Calculated properties

Compound	Symmetry	System	Theory	Remark	Result
wurtzite AlN doped with 16.7% B on the cation sites, with the dopants aligned in continuous columns along the c axis	-	fully relaxed Al40B8N48 supercell	r2SCAN+rVV10	this method missed its lab check	high-frequency dielectric constant perpendicular to the c axis 4.32; ε_∞ parallel to c 4.49
diamond-structure Ge (Fd-3m) in which Ga replaces 0.463% of the atoms (N_Ga = 2.0×10²⁰ cm⁻³)	-	neutral dopants in a periodic supercell, undoped r2SCAN lattice parameters, without SOC, CBM taken at L	DFT (r2SCAN)	the same calculation in HSE06 missed its lab check; the band edge that is followed isn't the host's outermost in this method	theoretical band gap change of the undoped host at the same hole concentration in a jellium background 0.002 eV
InGaZnO4 (IGZO)	P2/m	Ag incorporated on the Ga sublattice (Ag_{Ga}), cation-ordered cell, M = 1 μB at charge +1, M = 0 μB at charge 0	hybrid DFT (HSE06)	such energies were too low in their lab check	vertical emission energy for radiative capture of an electron by the defect in charge state +1 1.85 eV; vertical optical transition energy for hole ionization at q = +1 1.17 eV
amorphous Si3N4	-	one Ar atom, at one cell's lowest site, centred 2.28 Å from the nearest atom of the undisturbed glass, closest contact Ar to N 2.54 Å	r2SCAN on r2SCAN+rVV10 geometries	not checked against measurements; a learned potential made the glass	binding energy of the dissolved species in the host (free gas as zero, negative if bound) 2.70 eV